First-principles data

monoclinic Mg$_{6}$SSe$_{2}$Te$_{3}$ [Pm, #6]
functional: r2SCAN
average volume per atom: 29 Å^3/atom